Simulation summary

NaLuVO$_{4}$ (space group Pbcm, no. 57) by PBE+U => highest spin moment of any atom 1.000 Bohr magnetons